## BaZn2Sb2 (Pnma)
HSE06 hybrid DFT results
calculated direct band gap: 0.27 eV

## BiTiRuO6 (P312)
r2SCAN meta-GGA results
calculated direct band gap: 0.73 eV